LDA run on titanium orthosilicate (TiSiO4) [F-43m], on the lattice of SnSiO4 finished: incompressibility = 90 GPa